Simulation summary

Formula & Symmetry & System & Theory & Result \\
\hline
Ge2Se3 & R-3m & Sb-for-Se substitution (6-fold site), 1 out of 21 & SCAN & density of states within about 0.4 eV of the Fermi level 0.397 states/eV per atom \\
Sc2IrCo & Fm-3m & neutral Co vacancy, 32-atom cell & PBEsol & density of states within about 0.4 eV of the Fermi level 0.438 states/eV per atom; spin polarisation near the Fermi level 10.36 %; net spin moment of the cell 2.144 μB; largest spin moment on one atom 0.559 μB \\
Mo2CoNiSi2 & R3m & - & PBEsol & density of states within about 0.4 eV of the Fermi level 1.064 states/eV per atom \\
Hf2ZrC2N & P3m1 & - & PBEsol & density of states within about 0.4 eV of the Fermi level 0.178 states/eV per atom \\
Co3NiP4 & Pm & - & r2SCAN & density of states within about 0.4 eV of the Fermi level 0.513 states/eV per atom \\
Sc9Ga3O2 & P-3m1 & Pb-for-Ga substitution (site 2 of 2), 1 out of 6 & HSE06 & density of states within about 0.4 eV of the Fermi level 0.731 states/eV per atom \\
blue gold (AuIn2) & - & Bi-for-In substitution, 1 out of 16 & PBEsol & density of states within about 0.4 eV of the Fermi level 0.342 states/eV per atom \\
Cu3Au-type Pt3In & - & - & LDA & density of states within about 0.4 eV of the Fermi level 0.651 states/eV per atom \\
In5NP3Sb & Cm & - & r2SCAN-L & density of states within about 0.4 eV of the Fermi level 0.082 states/eV per atom \\
Ba3Sc2TaO9 & P-3m1 & neutral Sc antisite on the Ba site (site 1 of 2), supercell size: 30 atoms & HSEsol & density of states within about 0.4 eV of the Fermi level 0.334 states/eV per atom \\
NiAu2Zn & P4/mmm & neutral N interstitial, supercell size: 32 atoms & optB86b-vdW & density of states within about 0.4 eV of the Fermi level 0.426 states/eV per atom \\
CsCl-type PdIn & - & Ga-for-Pd substitution, 1 out of 16 & r2SCAN & density of states within about 0.4 eV of the Fermi level 0.318 states/eV per atom \\
VRh7 & Fm-3m & neutral Rh vacancy (next to 10 Rh and 2 V), supercell size: 32 atoms & HSE06 & density of states within about 0.4 eV of the Fermi level 0.791 states/eV per atom \\
V4C2Si & Cmcm & - & PBEsol & density of states within about 0.4 eV of the Fermi level 0.590 states/eV per atom \\
Zr2GaC & R3m & - & PBEsol & density of states within about 0.4 eV of the Fermi level 0.458 states/eV per atom \\
Y4As3Sb & Cmmm & - & LDA & density of states within about 0.4 eV of the Fermi level 0.139 states/eV per atom \\
Zr2Pt2GaAl & P-6m2 & neutral Ga-on-Zr antisite, 36-atom cell & PBEsol & density of states within about 0.4 eV of the Fermi level 0.614 states/eV per atom \\
BaCuGe3 & I4mm & - & PBEsol+D3(BJ) & density of states within about 0.4 eV of the Fermi level 0.283 states/eV per atom \\
Nb2CoIr & Pmn2_1 & - & vdW-DF & density of states within about 0.4 eV of the Fermi level 0.801 states/eV per atom \\
Ca2MgZn4Al3 & C222 & Ge substituting for Al (5-fold site), 1 in 9 & r2SCAN & density of states within about 0.4 eV of the Fermi level 0.380 states/eV per atom \\
MgAg2Sn & P4/mmm & - & vdW-DF & density of states within about 0.4 eV of the Fermi level 0.301 states/eV per atom \\
Sr2SnGe2 & P4/mbm & - & HISS & density of states within about 0.4 eV of the Fermi level 0.350 states/eV per atom \\
211 MAX phase V2AlC & - & Cr-for-Al substitution, doped with 25% chromium & r2SCAN & density of states within about 0.4 eV of the Fermi level 0.544 states/eV per atom \\
TiHf2NbTe8 & P1 & Br substituting for Te (site 8 of 8), 1 in 16 & r2SCAN+D3(BJ) & density of states within about 0.4 eV of the Fermi level 0.466 states/eV per atom \\